Computed values

As2Se3 (C2/m), Ta_i defect
functional: DD-RSH-CAM
remark: the guest may have taken a host atom's site
distance between Ta and its nearest neighbor Se in the +3 charge state: 2.51 Å